Relaxed structures from a DFT study of Mn on Zr's site in ZrO2 (P21/c)

They can include metastable forms, forms that only their symmetry keeps from distorting, and reference structures, such as a clean host or a free molecule. Many lattices were held, and may come from another functional. Learned potentials proposed many of the starting structures, and made any amorphous part.

A supercell with the defect (1 Mn, 96 O and 47 Zr atoms, charge +1, net moment 2 μB), relaxed in HSE06:
144
Lattice="-4.2917 -10.4497 -5.2508 4.2917 -10.4497 5.2508 -11.1685 5.2249 5.2802" pbc="T T T"
Zr -3.382 -10.213 -3.725
O -4.949 -9.112 -2.744
O -4.482 -11.789 -2.494
O -4.509 -6.578 -2.476
O -2.623 -14.782 -1.831
O -7.766 -9.555 -1.819
O -2.608 -9.521 -1.842
O -2.864 -4.155 -1.805
Zr -6.054 -10.668 -1.503
Zr -6.082 -5.47 -1.478
Zr -3.821 -13.289 -1.096
Zr -8.981 -8.067 -1.084
Zr -3.821 -8.056 -1.096
O -2.106 -17.398 -0.788
O -7.257 -12.159 -0.771
O -2.115 -12.141 -0.803
O -7.274 -6.955 -0.767
O -12.423 -6.932 -0.764
O -2.139 -6.884 -0.764
Mn -3.716 -2.737 -0.826
O -5.27 -3.887 -0.249
O -0.22 -19.625 -0.129
O -5.381 -14.416 -0.117
O -0.219 -14.388 -0.14
O -10.544 -9.181 -0.106
O -5.373 -9.175 -0.107
O -0.228 -9.148 -0.139
O -10.533 -3.942 -0.096
O -0.254 -3.934 -0.127
O -4.923 -11.719 0.144
O -10.088 -6.493 0.146
O -4.96 -6.484 0.151
O -3.061 -13.95 0.788
O -8.204 -8.753 0.803
O -3.043 -8.728 0.799
O -13.36 -3.488 0.826
O -8.162 -3.541 0.789
O -3.057 -3.465 0.755
Zr -1.327 -18.058 1.11
Zr -6.493 -12.839 1.119
Zr -1.359 -12.806 1.065
Zr -11.651 -7.611 1.125
Zr -6.505 -7.631 1.129
Zr -1.332 -7.629 1.106
Zr -11.659 -2.369 1.142
Zr -6.471 -2.398 1.093
Zr -1.304 -2.373 1.123
Zr -4.256 -15.454 1.539
Zr 0.923 -15.42 1.514
Zr -9.401 -10.231 1.543
Zr 0.954 -10.217 1.504
Zr -9.396 -4.998 1.544
Zr -4.241 -5.02 1.507
Zr 0.913 -5.005 1.525
Zr -4.219 0.218 1.546
Zr -4.233 -10.223 1.551
O -2.523 -16.552 1.846
O -2.492 -11.322 1.836
O -2.531 -6.109 1.831
O -7.696 -11.366 1.871
O -12.846 -6.109 1.857
O -7.699 -6.139 1.86
O -7.692 -0.92 1.854
O -2.516 -0.901 1.857
O -0.907 -14.505 2.31
O -5.817 -14.331 2.517
O -0.631 -9.18 2.497
O -10.964 -9.107 2.52
O -5.799 -9.115 2.523
O -10.958 -3.865 2.519
O -5.796 -3.903 2.457
O -0.659 -3.883 2.501
O -5.805 1.337 2.517
O -5.356 -1.35 2.75
O -5.362 -17.019 2.765
O -0.232 -12.118 2.85
O -10.515 -11.799 2.771
O -5.35 -11.793 2.777
O -10.518 -6.559 2.776
O -5.349 -6.572 2.762
O -0.219 -6.602 2.755
O -10.564 -1.314 2.799
O -8.628 -14.759 3.433
O -3.504 -14.793 3.44
O -3.45 -9.571 3.434
O 1.673 -9.575 3.422
O -8.622 -9.536 3.423
O -8.628 -4.309 3.427
O -3.461 -4.308 3.382
O -8.635 0.9 3.432
Zr -6.925 -15.893 3.748
Zr -1.716 -10.747 3.73
Zr -6.919 -5.45 3.738
Zr -1.771 -5.456 3.733
Zr -12.075 -5.427 3.746
Zr -6.921 -0.228 3.737
Zr -12.081 -10.676 3.754
Zr -6.922 -10.673 3.75
Zr -12.126 -0.177 3.79
Zr -9.83 -13.281 4.175
Zr -4.676 -13.292 4.173
Zr -9.82 -8.056 4.161
Zr -4.655 -8.08 4.162
Zr 0.477 -8.077 4.168
Zr -9.835 -2.816 4.16
Zr -4.661 -2.838 4.15
Zr -9.827 2.39 4.165
O -2.958 -12.154 4.494
O 2.128 -12.186 4.478
O -8.139 -12.13 4.521
O -8.124 -6.921 4.489
O -2.961 -6.941 4.473
O -8.132 -1.701 4.492
O -1.072 -9.238 5.141
O -6.235 -3.949 5.122
O -6.234 -9.183 5.15
O -0.512 -11.785 5.379
O -10.947 -11.7 5.412
O -5.794 -11.726 5.416
O -10.947 -6.463 5.417
O -5.785 -6.494 5.393
O -0.631 -6.514 5.39
O -5.788 -1.272 5.386
O -10.964 -1.245 5.401
O -10.979 3.963 5.394
O -9.046 -8.744 6.043
O -3.902 -3.526 6.037
O -3.907 -8.742 6.061
O 1.252 -8.729 6.059
O -9.062 -3.516 6.058
O -9.083 1.72 6.067
Zr -7.343 -7.614 6.371
Zr -2.201 -7.623 6.372
Zr -7.343 -2.386 6.368
Zr -5.107 -10.229 6.802
Zr -5.103 -5.005 6.789
O -8.542 -6.127 7.12
O -3.399 -6.131 7.109
O -8.556 -0.906 7.114
O -8.591 -11.298 7.173
O -6.695 -9.104 7.785
O -6.683 -3.895 7.77
O -6.217 -6.569 8.026
Zr -7.793 -5.452 8.997
